Formula; Space group; System; Functional; Electron effective mass [m_e]
C6N6Se3; P21; at a pressure of 2 GPa; rVV10; 1.86